DFT-LDA run on PtNiSi2 [Pmc21], (010) surface, 5.9 Å film finished: average DOS within approximately ±0.2 eV of the Fermi level = 0.626 states/eV per atom
HSE06@PBE run on ordered Ga0.8Al0.2As [Imm2], (100) face, 8.1 Å film finished: calculated energy gap = 1.6 eV [observed: Ga0.8Al0.2As (alloy, F-43m): band gap = 1.76 eV (film, low temperature, -400 mV bias, photocurrent onset)]
DFT (r2SCAN) run on YCu2 intermetallic [Imma], (100) face, 6.4 Å film finished: average DOS within approximately ±0.2 eV of the Fermi level = 0.716 states/eV per atom
DFT (PBEsol) run on Pb2AlTaO6 [Fm-3m] finished: formation energy from the elements = -2.3 eV atom⁻¹
DFT (PBEsol) run on ordered CuIn0.5Al0.5O2 [P-3m1], (11-20) face, 6.1 Å film finished: IP = 4.7 eV
DFT (PBE) run on TaNb3C4 [P-6m2], neutral Nb interstitial, 32-atom cell finished: largest displacement of a host atom = 0.162 angstrom
DFT (PBEsol) run on ordered Mg0.75Zn0.25O [R-3m], neutral H interstitial, 32-atom cell finished: largest displacement of a host atom = 0.382 angstrom
DFT-LDA run on Ag [Fm-3m], (001) face, 6.2 Å film finished: average DOS within approximately ±0.2 eV of the Fermi level = 0.363 states/eV per atom